Computed values

formula	symmetry	case	theory	remark	surface energy γ [J/m^2]
Au₄PtBa	P-6m2	(20-21) slab	r²SCAN	-	0.89
NbAlN₂	P6₃mc	(20-21) slab	r²SCAN	may be polar	2.15
Pd₆LaCaB	F-43m	(211) slab	r²SCAN	-	1.37
Ti3TaN2	Cmcm	(130) surface	r²SCAN	-	2.54